Calculations on R-3m NaErS2(10-14) on Pm-3m BaSnO3(110) with r2SCAN+rVV10 with HSE06 band edges (remark: 4f levels left out) yield a valence-band offset (NaErS<sub>2</sub> minus BaSnO<sub>3</sub>) of 2.05 eV and a conduction-band offset (NaErS<sub>2</sub> minus BaSnO<sub>3</sub>) of 2.60 eV. With r2SCAN+rVV10 with HSE06 band edges, we obtain for Pm-3m KTaO3(110) on Pm-3m SrTiO3(110), fit 2 a valence-band offset (KTaO<sub>3</sub> minus SrTiO<sub>3</sub>) of -0.257 eV and a conduction-band offset (KTaO<sub>3</sub> minus SrTiO<sub>3</sub>) of -0.162 eV. Calculations on a rutile-type CoF<sub>2</sub>(100)/cubic Ge(110) junction with r2SCAN+rVV10 with HSE06 band edges yield a valence-band offset (CoF<sub>2</sub> minus Ge) of -3.03 eV and a conduction-band offset (CoF<sub>2</sub> minus Ge) of 1.27 eV. Calculations on Pbca PdS2(001) on I-42d CuInSe2(103) with r2SCAN+rVV10 with HSE06 band edges yield a valence-band offset (PdS<sub>2</sub> minus CuInSe<sub>2</sub>) of 0.118 eV and a conduction-band offset (PdS<sub>2</sub> minus CuInSe<sub>2</sub>) of 0.282 eV. Calculations on a cubic Hg<sub>3</sub>S<sub>2</sub>Cl<sub>2</sub>(100)/cubic Si(100) junction with r2SCAN+rVV10 with HSE06 band edges yield a valence-band offset (Hg<sub>3</sub>S<sub>2</sub>Cl<sub>2</sub> minus Si) of -0.867 eV and a conduction-band offset (Hg<sub>3</sub>S<sub>2</sub>Cl<sub>2</sub> minus Si) of 1.09 eV. With r2SCAN+rVV10 with HSE06 band edges, we obtain for an orthorhombic FeP<sub>2</sub>(101)/orthorhombic Au<sub>2</sub>O<sub>3</sub>(110) junction a valence-band offset (FeP<sub>2</sub> minus Au<sub>2</sub>O<sub>3</sub>) of 0.385 eV and a conduction-band offset (FeP<sub>2</sub> minus Au<sub>2</sub>O<sub>3</sub>) of -0.502 eV. With r2SCAN+rVV10 with HSE06 band edges, we obtain for a PuBr3-type DyCl<sub>3</sub>(010)/monoclinic Bi<sub>2</sub>In<sub>4</sub>S<sub>9</sub>(100) junction (remark: 4f levels left out) a valence-band offset (DyCl<sub>3</sub> minus Bi<sub>2</sub>In<sub>4</sub>S<sub>9</sub>) of -1.25 eV and a conduction-band offset (DyCl<sub>3</sub> minus Bi<sub>2</sub>In<sub>4</sub>S<sub>9</sub>) of 1.23 eV. Calculations on Cmcm Ca3VN3(100) on P63mc AlN(11-20) with r2SCAN+rVV10 with HSE06 band edges yield a valence-band offset (Ca<sub>3</sub>VN<sub>3</sub> minus AlN) of 1.35 eV and a conduction-band offset (Ca<sub>3</sub>VN<sub>3</sub> minus AlN) of -2.39 eV. With r2SCAN+rVV10 with HSE06 band edges, we obtain for a hexagonal CdSe(10-10)/t-HfO<sub>2</sub>(101) junction, coincidence cell 3 a valence-band offset (CdSe minus HfO<sub>2</sub>) of 2.44 eV and a conduction-band offset (CdSe minus HfO<sub>2</sub>) of -2.40 eV. With r2SCAN+rVV10 with HSE06 band edges, we obtain for a tetragonal Cu<sub>2</sub>CdGeSe<sub>4</sub>(001)/cubic Rb<sub>2</sub>Te(110) junction a valence-band offset (Cu<sub>2</sub>CdGeSe<sub>4</sub> minus Rb<sub>2</sub>Te) of 0.283 eV and a conduction-band offset (Cu<sub>2</sub>CdGeSe<sub>4</sub> minus Rb<sub>2</sub>Te) of -1.41 eV. Calculations on a tetragonal MgF<sub>2</sub>(110)/trigonal HfSe<sub>2</sub>(0001) junction with r2SCAN+rVV10 with HSE06 band edges yield a valence-band offset (MgF<sub>2</sub> minus HfSe<sub>2</sub>) of -5.62 eV and a conduction-band offset (MgF<sub>2</sub> minus HfSe<sub>2</sub>) of 3.01 eV. With r2SCAN+rVV10 with HSE06 band edges, we obtain for an orthorhombic perovskite BaTiO<sub>3</sub>(100)/cubic CaS(100) junction a valence-band offset (BaTiO<sub>3</sub> minus CaS) of -1.81 eV and a conduction-band offset (BaTiO<sub>3</sub> minus CaS) of -1.69 eV. With r2SCAN+rVV10 with HSE06 band edges, we obtain for Pbcm PbO(100) on P42/mnm SnO2(101) a valence-band offset (PbO minus SnO<sub>2</sub>) of 2.38 eV and a conduction-band offset (PbO minus SnO<sub>2</sub>) of 2.42 eV. With r2SCAN+rVV10 with HSE06 band edges, we obtain for a tetragonal InGaSb<sub>2</sub>(001) [zincblende (100)]/monoclinic As<sub>2</sub>Te<sub>3</sub>(201) junction a valence-band offset (InGaSb<sub>2</sub> minus As<sub>2</sub>Te<sub>3</sub>) of 0.681 eV and a conduction-band offset (InGaSb<sub>2</sub> minus As<sub>2</sub>Te<sub>3</sub>) of 0.128 eV. With r2SCAN+rVV10 with HSE06 band edges, we obtain for an orthorhombic InBr(010)/cubic Si(110) junction, coincidence cell 3 a valence-band offset (InBr minus Si) of -0.384 eV and a conduction-band offset (InBr minus Si) of -0.193 eV. Calculations on a tetragonal AgInSe<sub>2</sub>(110)/cubic ZnTe(110) junction with r2SCAN+rVV10 with HSE06 band edges yield a valence-band offset (AgInSe<sub>2</sub> minus ZnTe) of -0.361 eV and a conduction-band offset (AgInSe<sub>2</sub> minus ZnTe) of -1.51 eV. Calculations on a rhombohedral ZnPdF<sub>6</sub>(01-12)/hexagonal ZnO(10-10) junction with r2SCAN+rVV10 with HSE06 band edges yield a valence-band offset (ZnPdF<sub>6</sub> minus ZnO) of -2.48 eV and a conduction-band offset (ZnPdF<sub>6</sub> minus ZnO) of -1.10 eV. Calculations on Pnma Sb2Se3(101) on Ia-3 Mg3P2(110) with r2SCAN+rVV10 with HSE06 band edges yield a valence-band offset (Sb<sub>2</sub>Se<sub>3</sub> minus Mg<sub>3</sub>P<sub>2</sub>) of 0.222 eV and a conduction-band offset (Sb<sub>2</sub>Se<sub>3</sub> minus Mg<sub>3</sub>P<sub>2</sub>) of -0.668 eV. Calculations on R-3 CaPtF6(01-12) on I-42d CuGaS2(101) with r2SCAN+rVV10 with HSE06 band edges yield a valence-band offset (CaPtF<sub>6</sub> minus CuGaS<sub>2</sub>) of -3.14 eV and a conduction-band offset (CaPtF<sub>6</sub> minus CuGaS<sub>2</sub>) of -0.678 eV. With r2SCAN+rVV10 with HSE06 band edges, we obtain for a rhombohedral CuInO<sub>2</sub>(01-12)/orthorhombic MgTe<sub>2</sub>O<sub>5</sub>(110) junction a valence-band offset (CuInO<sub>2</sub> minus MgTe<sub>2</sub>O<sub>5</sub>) of 0.470 eV and a conduction-band offset (CuInO<sub>2</sub> minus MgTe<sub>2</sub>O<sub>5</sub>) of -1.11 eV. Calculations on F-43m GaSb(110) on R-3c Ba3W2O9(01-12) with r2SCAN+rVV10 with HSE06 band edges yield a valence-band offset (GaSb minus Ba<sub>3</sub>W<sub>2</sub>O<sub>9</sub>) of 3.89 eV and a conduction-band offset (GaSb minus Ba<sub>3</sub>W<sub>2</sub>O<sub>9</sub>) of -0.417 eV. Calculations on R-3m CsICl2(01-12) on Pn-3m Cu2O(111) with r2SCAN+rVV10 with HSE06 band edges yield a valence-band offset (CsICl<sub>2</sub> minus Cu<sub>2</sub>O) of -1.42 eV and a conduction-band offset (CsICl<sub>2</sub> minus Cu<sub>2</sub>O) of -0.167 eV. With r2SCAN+rVV10 with HSE06 band edges, we obtain for C2/m BiSe2(100) on P-3m1 SrZn2As2(10-11) a valence-band offset (BiSe<sub>2</sub> minus SrZn<sub>2</sub>As<sub>2</sub>) of -1.13 eV and a conduction-band offset (BiSe<sub>2</sub> minus SrZn<sub>2</sub>As<sub>2</sub>) of -1.28 eV. With r2SCAN+rVV10 with HSE06 band edges, we obtain for Pnma Ca2Si(001) on P21 AsS2(100) a valence-band offset (Ca<sub>2</sub>Si minus AsS<sub>2</sub>) of 1.14 eV and a conduction-band offset (Ca<sub>2</sub>Si minus AsS<sub>2</sub>) of -0.235 eV.